{"compound": "AgCuIn2S4(100) surface", "space_group": "I-4", "system": "14.0 Å slab", "method": "DFT-PBEsol", "conduction band minimum below the vacuum level [eV]": 4.29}
{"compound": "HfSSe", "space_group": "P2/m", "system": "ultrathin sheet, 4L", "method": "HSE06@PBE", "conduction band minimum below the vacuum level [eV]": 4.94}
{"compound": "Pb2TeS", "space_group": "P4/mmm", "system": "(110) surface, 9.5 Å film", "method": "DFT-PBE", "conduction band minimum below the vacuum level [eV]": 4.07}
{"compound": "LiCuS(11-20) surface", "space_group": "P63/mmc", "system": "9.7 Å slab", "method": "revPBE+D3(BJ)", "conduction band minimum below the vacuum level [eV]": 3.13}
{"compound": "ordered AlP0.25As0.5Sb0.25(11-20) surface", "space_group": "R3m", "system": "10.2 Å slab", "method": "DFT-PBE", "conduction band minimum below the vacuum level [eV]": 4.48}
{"compound": "wurtzite CdTe(11-20) surface", "system": "11.7 Å slab", "measured": "CdTe (zinc blende, F-43m): electron affinity = 4.28 eV (300 K)", "method": "PBE+D3", "conduction band minimum below the vacuum level [eV]": 3.80}
{"compound": "Mg2AsI", "space_group": "R3m", "system": "(11-20) surface, 8.9 Å film", "method": "HSE06@PBE", "conduction band minimum below the vacuum level [eV]": 3.52}
{"compound": "Li2ScInO4", "space_group": "I-4m2", "system": "(100) surface, 4.2 Å film", "method": "hybrid DFT (HSE06)", "conduction band minimum below the vacuum level [eV]": 2.32}
{"compound": "Ge4Si", "space_group": "C2/m", "system": "(001) surface, 16.5 Å film, hydrogen-capped", "method": "DFT-PBE", "conduction band minimum below the vacuum level [eV]": 3.77}
{"compound": "Cd2HgSSe2(100) surface", "space_group": "Imm2", "system": "6.4 Å slab", "method": "PBE+D3(BJ)", "conduction band minimum below the vacuum level [eV]": 4.34}
{"compound": "HfO2", "space_group": "P42/nmc", "system": "(100) surface, 10.8 Å film", "measured": "HfO2 (phase not stated): electron affinity = 2.7 eV", "method": "DFT (r2SCAN)", "remark": "doubtful: the cells may differ in a second way, such as a distortion that only some of them made, so their differences needn't come from the stated change", "conduction band minimum below the vacuum level [eV]": 1.68}
{"compound": "BiSbSeTe2", "space_group": "R3m", "system": "sheet, 2 layers", "method": "DFT (LDA)", "remark": "doubtful", "conduction band minimum below the vacuum level [eV]": 4.54}
{"compound": "ZnSiO3", "space_group": "C2/m", "system": "(100) surface, 5.0 Å film", "method": "DFT-PBE", "conduction band minimum below the vacuum level [eV]": 4.46}
{"compound": "gamma-HAlO2", "space_group": "Cmc21", "system": "ultrathin sheet, 2L", "method": "PBE+D3(BJ)", "conduction band minimum below the vacuum level [eV]": 1.26}
{"compound": "ordered Mg0.5Zn0.5Se(10-10) surface", "space_group": "P63mc", "system": "3.6 Å slab", "method": "hybrid DFT (HSE06)", "conduction band minimum below the vacuum level [eV]": 3.10}
{"compound": "ordered Ba0.5Ca0.5Ga2P2(11-20) surface", "space_group": "P-3m1", "system": "7.9 Å slab", "method": "DFT (r2SCAN)", "conduction band minimum below the vacuum level [eV]": 3.08}
{"compound": "BAs", "space_group": "P63/mmc", "system": "ultrathin sheet, 5L", "method": "DFT (r2SCAN)", "conduction band minimum below the vacuum level [eV]": 5.10}
{"compound": "In2GaSb3(010) surface", "space_group": "Imm2", "system": "13.8 Å slab", "method": "hybrid DFT (HSE06)", "conduction band minimum below the vacuum level [eV]": 3.96}
{"compound": "rock-salt MgO(001) surface", "system": "8.4 Å slab", "measured": "MgO (Fm-3m): electron affinity = 1.2 eV", "method": "DFT (r2SCAN)", "conduction band minimum below the vacuum level [eV]": 1.20}
{"compound": "LiF(001) surface", "space_group": "Fm-3m", "system": "9.8 Å slab", "measured": "LiF (Fm-3m): electron affinity = 1 eV (nanostructure, 15 nm nanocrystalline film on Si(001), not epitaxial, (e)", "method": "HSE06+D3(BJ)", "conduction band minimum below the vacuum level [eV]": 0.88}
{"compound": "ZrO2", "system": "slab model of the (100) surface, ~8 Å thick, outermost O replaced by Se", "method": "HSE06@PBE", "remark": "doubtful: the cells may differ in a second way, such as a distortion that only some of them made, so their differences needn't come from the stated change", "conduction band minimum below the vacuum level [eV]": 3.91}
{"compound": "Ga2AlP3", "space_group": "Imm2", "system": "(100) surface, 5.8 Å film", "method": "SCAN", "conduction band minimum below the vacuum level [eV]": 5.11}
{"compound": "Ge2TeSe", "space_group": "Pmc21", "system": "sheet, 2 layers", "method": "PBE0@PBE", "remark": "doubtful: the cells may differ in a second way, such as a distortion that only some of them made, so their differences needn't come from the stated change", "conduction band minimum below the vacuum level [eV]": 3.21}
{"compound": "ordered PbSe0.75Te0.25(100) surface", "space_group": "C2/m", "system": "14.3 Å slab", "method": "DFT-PBEsol", "remark": "doubtful: the cells may differ in a second way, such as a distortion that only some of them made, so their differences needn't come from the stated change", "conduction band minimum below the vacuum level [eV]": 4.37}
{"compound": "beta-Si3N4(0001) surface", "system": "5.8 Å slab", "measured": "Si3N4 (amorphous): electron affinity = 2.1 eV", "method": "DFT (LDA)", "conduction band minimum below the vacuum level [eV]": 4.05}
{"compound": "SiGe2N4", "space_group": "P21/m", "system": "(010) surface, 7.6 Å film", "method": "HSE06@PBE", "conduction band minimum below the vacuum level [eV]": 4.48}
{"compound": "ordered Al0.25Ga0.75As(010) surface", "space_group": "Cm", "system": "6.0 Å slab", "method": "HSE06@PBE", "conduction band minimum below the vacuum level [eV]": 4.26}
{"compound": "zinc-blende AlP(110) surface", "system": "9.7 Å slab", "method": "PBEsol+D3", "conduction band minimum below the vacuum level [eV]": 4.60}
{"compound": "wurtzite BeSe(11-20) surface", "system": "14.6 Å slab", "method": "DFT (LDA)", "conduction band minimum below the vacuum level [eV]": 3.18}
{"compound": "Al3P2As", "space_group": "Imm2", "system": "(010) surface, 11.8 Å film", "method": "DFT (r2SCAN)", "conduction band minimum below the vacuum level [eV]": 4.35}
{"compound": "Li2PdO2", "space_group": "Immm", "system": "(010) surface, 3.8 Å film", "method": "DFT-PBEsol", "conduction band minimum below the vacuum level [eV]": 2.43}
{"compound": "CsRbSe(100) surface", "space_group": "P4/nmm", "system": "5.7 Å slab", "method": "PW91", "conduction band minimum below the vacuum level [eV]": 0.46}